Simulation summary

Crystal, Space group, Theory, Minimum spin-wave velocity [km/s]
Ca2Ir3, Immm, r2SCAN meta-GGA, 17